According to r2SCAN+rVV10//rev-vdW-DF2, CHOH(a) → HCO(a) + H(a) on the Al-terminated (10-11) face of Ni2Al3 (remark: not checked against measurements) has a reaction energy with each species adsorbed separately of -1.72 eV.
At the RPBE//rev-vdW-DF2 level, the reaction 3 MoO2Br2(g) + 2 Si2H6(g) → Mo(s) + 2 MoOBr3(g) + 4 SiO(g) + 6 H2(g) (remark: this method missed its lab check, putting depositions too far uphill) shows a ΔE_rxn (electronic) of 5.99 eV, a thermodynamic driving force as ΔG of reaction at 200 °C, each gas at 1 bar of 1.29 eV, a thermodynamic driving force as ΔG of reaction at 300 °C, each gas at 1 bar of 0.39 eV and a thermodynamic driving force as ΔG of reaction at 400 °C, each gas at 1 bar of -0.51 eV.
According to HISS, Bi_Y in C-type Y2O3 (at the Y site with 6 O neighbors (average distance 2.28 Å), spin moment 0 μB in the 0 charge state and 1 μB in the -1 charge state) (remark: one charge is never the lowest (negative U); such barriers missed their lab check, and real ones can be far lower) has a classical electron capture barrier at charge 0 from the configuration coordinate diagram of 0.01 eV and a ΔE_b for e⁻ capture (Marcus), initial charge state 0 of 0.02 eV.
According to PBE0-D3(BJ) on r2SCAN+rVV10 geometries, one H2O molecule in amorphous CaMgSi2O6 (at one cell's bottleneck, in a ring of 4 Ca, 1 Si and 5 O atoms, centred 1.83 Å from the nearest atom of the undisturbed glass, closest contact H to O 1.47 Å) (remark: not checked against measurements; a learned potential made the glass; bonds of the glass change; for the intact gas, which may also react with the glass) has a permeation activation energy E_P (maximum along the most favorable pathway through the glass, measured from the free gas) of 0.36 eV and a diffusion barrier (highest point on the lowest-barrier path through the glass, relative to the lowest-energy site) of 1.33 eV.
According to r2SCAN, Si_N-doped cubic BN (F-43m) at 3.12% N-site occupancy (2.7×10^21 cm^-3) (periodic dopant array, charge state q = 0, cell fixed to the undoped r2SCAN lattice, local symmetry 3m) (remark: not checked against measurements; another form is close in energy, and other methods may prefer it) has a mean normal strain (ε_xx + ε_yy + ε_zz)/3 on freeing the cell of 1.105 %, a lattice strain Δa/a_0 normalised by the number of dopant atoms per unit volume of 4.16 Å3 and a computed energy gap change attributable purely to doping-induced lattice strain of -0.043 eV.
At the PBEsol ΔSCF on r2SCAN+rVV10 geometries level, a surface Ta atom (bonded to 3 N, and to O of the adsorbate; level with the adsorbate-free surface's top heavy atom) beside reacted EtOH (split into C2H5O (on Ta) and H (on Ta)) on bare θ-TaN(0001), ending in Ta (at a coverage of 1.12/nm²) (remark: its lab check passed, but had no case like this; the surface is metastable, as it has a lower form; its calibration, in a metal, may not carry over; other products may be lower) shows an E_B(Ta 4f7/2) (E_F = 0, calibrated to one experimental line) of 22.85 eV.
According to r2SCAN+rVV10, C2H4 adsorbed on Si0.5Ge0.5(100), with OH on each dimer's Si and H on its Ge, on alternate sides of the row (coverage 0.82 per nm², intact) (remark: not checked against measurements; one random arrangement of the alloy; at best metastable, as a reacted form is lower in r2SCAN+rVV10) has an adsorption energy, defined as E(adsorbate/surface) − E(surface) − E(free adsorbate) of -0.32 eV.
According to optB88-vdW//rev-vdW-DF2, AlCl3F on Al-terminated Al3Ta(110) with 8.6 F atoms per nm² preadsorbed (in-plane cell area 1.4 nm²) (remark: the same calculation in rev-vdW-DF2 missed its lab check on clean surfaces; the surface itself rearranges; an adsorbed state may be short-lived) has a reaction energy to form it from solid aluminum and gaseous HCl, HF and H2 of -7.25 eV.
At the HSE06 ΔSCF on r2SCAN geometries level, an In atom (neighbours O at 2.04, 2.08, 2.18, 2.22 and 2.28 Å; nearest metal Zn at 3.14 Å; 2.27 Å from the defect) at an O vacancy (charge +2; the missing O was bonded to 4 In; nearest metals In at 2.3 Å, In at 2.4 Å, In at 2.5 Å, In at 2.6 Å and Ga at 3.5 Å) in amorphous In-Ga-Zn oxide (In:Ga:Zn = 3:1:2) (remark: not checked against measurements; a learned potential made the glass; without the cell's charged background, about 0.2 eV higher per unit of positive charge) shows an In 3d binding energy relative to the average for indium in the defect-free film of 0.62 eV.
According to RPBE on r2SCAN geometries, Co_Ni in Ni2Si [Pnma] (lowest of the nonequivalent sites, elemental-reference or zero-vacancy-energy bounds for the rich limits, equilibrium with other compounds disregarded) (remark: not checked against measurements) has a Co impurity formation energy in the Ni-rich limit, referenced to bulk Co of 0.07 eV and a Co impurity formation energy in the Si-rich limit, referenced to bulk Co of -0.70 eV.
According to RPBE on r2SCAN geometries, Hf on Pd's site in amorphous Pd80Si20 (mean over sites) (remark: not checked against measurements; a learned potential made the glass; some hops differ from the host atom's; sites were chosen for an easy hop of the host's atom) has a vacancy binding energy, E_b, with a neighbouring Pd vacancy (positive if attractive) of -0.04 eV.
According to HSE06 on r2SCAN geometries, an O atom (bonded to 3 In at 2.09 to 2.15 Å) in amorphous 3:1:1 indium-gallium-zinc oxide (quenched sample no. 5, free of defects) (remark: such values missed their lab check; a learned potential made the glass) has a ¹⁷O QCC (C_Q) of 4.95 MHz.
According to PBEsol on HSE06 geometries, an O vacancy (charge 0; 1.5 Å into the amorphous GeO2 from the interface; nearest its centre are Ge at 1.4 Å, Ge at 1.5 Å and O at 2.4 Å) in a stack of GeO2 film on the Ge(001) substrate (remark: atoms' shifts narrowly missed their lab check; one small model of the interface) has a defect-induced initial-state O 1s core-level shift for one atom 4.1 Å from the defect center of -0.01 eV, a defect-induced initial-state Ge 2p binding-energy shift for one atom 4.2 Å from the defect center (lower-valued of 2 site types at that distance) of -0.10 eV, an initial-state Ge 2p core-level shift (CLS) in binding energy due to the defect for a single atom at 4.2 Å from its centre (higher in value of 2 inequivalent sites there) of -0.04 eV and a defect-induced initial-state Ge 2p core-level shift for one atom 4.3 Å from the defect center of -0.05 eV.
According to r2SCAN, the C_O-Sr_Hf complex in monoclinic HfO2 (charge -2, on the O site with 3 Hf at 2.04 to 2.14 Å, atom: C with 1 O at 1.61 Å, 3 Hf at 2.08 to 2.39 Å and 1 Sr at 2.63 Å, part of the defect) has a ground-state partial charge on carbon from Bader analysis of -1.04 e.
According to RPBE//rev-vdW-DF2, the reaction CH3CH2OH* → CH3CHOH* + H* on Ru(0001) precovered with 1.9 (Cp) per nm² (1.59 nm² cell) (remark: any barrier to entering the layer is left out) has a transition-state energy relative to the gas-phase reactant of 1.22 eV.
According to transition-state theory on r2SCAN+rVV10 with PBEsol's prefactor, a single Zn adatom at a close-packed step of Ta(110) (remark: this method missed its lab check on barriers; the slab's magnetism may be an artefact) has a hopping rate per path along the step edge, at its foot, at 25 °C of 5.3e+07 s⁻¹, a hopping rate per path along the step edge, at its foot, at 100 °C of 4.4e+08 s⁻¹, a hopping rate per path along the step edge, at its foot, at 250 °C of 5e+09 s⁻¹ and a hopping rate per path along the step edge, at its foot, at 400 °C of 1.9e+10 s⁻¹.
According to r2SCAN, substitutional W on the Sc site at the Al3Sc(111)/Ti(0001) coincidence interface (replacing one Sc atom 1.3 Å from the interface, one solute per 0.87 nm², 1:4 commensurate surface cells, twist angle 0°, in-plane strains of -1.6% and -1.6% in Ti) (remark: not checked against measurements; an idealized interface, with no sites tried inside the Ti) has an energy change on moving the solute from a substitutional site in bulk Al3Sc to the segregation site of -1.19 eV.
According to HSE06, a Si dangling bond (backed by two Si and one Ge) with added NH2 near the interface of SiO2 on Si0.5Ge0.5(001) strained to Si (within Si0.5Ge0.5, 0.8 Å from interface no. 2) (remark: one site in one model; the site was built around H, so may be tight; a lower structure may be missing; its depth differs with its charge; not checked against measurements) has a binding energy with respect to a gas-phase NH2 radical, positive when bound, with charge q = 0 before and after of 3.43 eV, a NH2 dissociation energy to the free NH2 radical, Fermi level at the valence-band edge of Si0.5Ge0.5 of 3.43 eV, an E_bind (gas-phase NH2 radical reference, >0 = bound), E_F at midgap of Si0.5Ge0.5 of 3.43 eV and a binding energy (bound if positive) w.r.t. the free NH2 radical, n-type limit with E_F at the CBM of Si0.5Ge0.5 of 3.11 eV.
According to r2SCAN, the Hf_Al-Sc_Al complex in wurtzite AlN (q = +1) has a N Bader charge (one atom, 1.3 Å from the defect center) of -2.04 e, a N Bader charge (one atom, 2.0 Å from the defect center) of -2.25 e, a N Bader charge (mean of 2 atoms, 2.6 Å from defect centre) of -2.19 e, an Al Bader charge (one atom, 2.7 Å from the defect center) of 2.40 e, an Al Bader charge (one atom, 2.8 Å from the defect center) of 2.40 e and a N Bader charge (mean of 2 atoms, 3.1 Å from defect centre) of -2.24 e.
According to RPBE//r2SCAN+rVV10, the etch step (*F)2(*O)2(*OH)GaF → the surface without it + GaF3(g) (GaF3 leaving; once the site has reacted with 3 HF) on amorphous InGaZnO4 with an unpassivated surface (surface area of 1.16 nm² per cell) (remark: not checked against measurements; one patch of a glass that a learned potential made; other bonds change too; the products lie above the transition state; the saddle covers only part of the step; the saddle may be that of another motion) has a ΔE‡ from an intermediate of 0.64 eV.
According to rev-vdW-DF2, Nb on W's site beside P on S's site in free-standing monolayer 2H-WS2 (remark: not checked against measurements) has a formation energy when neutral (from bcc Nb, black P, bcc W and α-S) of 1.59 eV.
At the HSE06 ΔSCF on r2SCAN+rVV10 geometries level, an O atom (in CH3O3Zn; bonded to O and Zn; accepting an H bond from O) of the adsorbed product of the step O-ZnMe* + O3 → O-Zn(OOOMe)* (earlier: ZnMe2 binds at O-H and loses Me as CH4) on α-cristobalite SiO2(101) with 4.9 single silanols per nm² (coverage 0.61 per nm²) (remark: its lab check passed, but had no case like this; the product may have lower forms; less sure, as electrons probably drifted into a level that the hole pulls down) shows an O 1s BE (vs. E_vac of the adsorbate-free surface, one-point calibration to experiment) of 538.05 eV and an O 1s chemical shift referenced to the substrate's own O 1s line of 0.09 eV.
According to ωB97M-V/C-PCM//B3LYP-D4, Sn–O bond cleavage in Sn(OH)3-OSn(OH)3 (a cluster model of SnO2) by HF2⁻ in aqueous solution (1 M etchant, no further explicit water, pathway beginning with the metal binding the incoming group) (remark: this method missed its lab check; includes the metal's uptake of water; the metal may hold too few waters; with so few waters the separated reactants lie too high, so the etchant seems too reactive; forms with a further bridge, which can be much lower, were left out) has a ΔG(separated reactants → Int3, 25 °C) with the bond unbroken and a new metal-bound group other than H₂O of -104.3 kJ mol⁻¹ and a Gibbs free energy of the fourth transition state (Sn-O bond cleavage) relative to the separated reactants at 25 °C of -66.4 kJ mol⁻¹.
At the r2SCAN-D4//ωB97X-D3(BJ) level, vapor-phase SiF2 insertion into a bond of Nb(CH3)3Cl2 producing Nb(SiF2CH3)(CH3)2Cl2 (remark: the same calculation in ωB97M-V missed its lab check on transition metals' reaction enthalpies) shows a Δ_rH(298 K) of -172.2 kJ mol⁻¹.
According to HSE06 on r2SCAN geometries, the 12 Zn atoms in amorphous Ga-Zn oxide (Ga:Zn = 5:1) (defect-free, quenched sample 6) (remark: such values missed their lab check; a learned potential made the glass) has a mean abs(C_Q) of Zn-67 over all sites of 20.1 MHz, a mean absolute ⁶⁷Zn quadrupolar coupling constant C_Q over the 6 sites coordinated by 4 O atoms of 17.6 MHz and a mean absolute ⁶⁷Zn quadrupolar coupling constant C_Q over the 4 sites coordinated by 5 O atoms of 21.7 MHz.
According to LAK ΔSCF on r2SCAN geometries, an O atom (neighbours In at 2.05 Å (which has 5 O), In at 2.09 Å (6 O), In at 2.11 Å (6 O); 2.95 Å from the defect) at interstitial H (charge -1; as H on metal; nearest metals Zn at 1.7 Å, In at 1.9 Å, Zn at 2.9 Å, Zn at 3.4 Å and Ga at 3.5 Å) in amorphous 2:1:3 indium-gallium-zinc oxide (remark: not checked against measurements; a learned potential made the glass; usually not the lowest form at this charge; includes a lasting rearrangement of the glass; without the cell's charged background, about 0.2 eV higher per unit of positive charge) has an O 1s binding energy relative to the average for oxygen in the defect-free film of -0.79 eV.
At the G0W0@r2SCAN + r2SCAN relaxation energies level, Pd_i in Zn2SnO4 [P4122] (remark: a lower state may be missing; less sure for a partly filled d or f shell; an unsure finite-size correction; the host's gap may be too narrow; not converged with the cell's size; not checked against measurements) shows a (+3/+4) level relative to the valence band maximum of 0.87 eV.
At the PBEsol on rescaled r2SCAN geometries level, an excess oxygen atom in a-W64B20N16 (one cell, maximum saddle on the easiest long-range path, surrounding W at 1.97, 2.02, 2.05, 2.36 Å, zero-point energy excluded) (remark: not checked against measurements; for H in metallic glasses such barriers are mostly above the measured ones; a learned potential made the glass) shows an E_a per atom for permeation from triplet O2(g) of 0.00 eV and an activation energy for diffusion of 2.44 eV.
According to HSE06, Br_O in B4 ZnO (lowest-energy configuration for each charge state) (remark: not checked against measurements) has a hydrostatic strain-induced shift in formation energy for charge state q = +1 at ΔV/V = -1.5%, with E_F at the valence band maximum of 244 meV, a hydrostatic strain-induced shift in formation energy for charge state q = +1 at ΔV/V = +1.5%, with E_F at the valence band maximum of -237 meV, a formation enthalpy change of the defect in charge state +1 with -2% equibiaxial strain in the (001) plane, Fermi energy at the valence-band edge of 355 meV, a formation enthalpy change of the defect in charge state +1 with +2% equibiaxial strain in the (001) plane, Fermi energy at the valence-band edge of -370 meV, a formation energy change ΔE_form at the VBM for defect charge +1 (uniaxial stress ∥ [100], -1% strain) of 66 meV and a formation energy change ΔE_form at the VBM for defect charge +1 (uniaxial stress ∥ [100], +1% strain) of -36 meV.
At the r2SCAN-D4//ωB97X-D3(BJ) level, the gas-phase dissociative ionization e⁻ + Cu(MeCp)2 → Cu(MeCp) + MeCp⁺ + 2 e⁻ (remark: not checked against measurements; a ground state's spin is unsure) shows an E_th (thermochemical, 0 K) of 10.43 eV.
According to CCSD(T)//ωB97X-D3(BJ), the gas-phase dissociative electron attachment e⁻ + TeCl(NEt2) → Te(NEt2)⁻ + Cl (remark: not checked against measurements) has an E_th (thermochemical, 0 K) of 1.01 eV.
At the r2SCAN ΔSCF on r2SCAN+rVV10 geometries level, a Cl atom (bonded to Hf) of intact adsorbed HfCl4 on hydroxylated hexagonal La2O3(0001), with 10.0 OH per nm² (coverage 0.83 per nm²) (remark: not checked against measurements; one of several forms of this termination; the surface is metastable, as it has a lower form; a bond of the surface opens; a little less sure, as it converged slowly) shows a chemical shift ΔE_b of the chlorine 2p3/2 binding energy relative to chlorine bonded to hafnium in HfCl4 vapour of -4.54 eV and a screening contribution to the Cl 2p3/2 binding energy shift with respect to Cl bound to Hf in gaseous HfCl4 of -1.01 eV.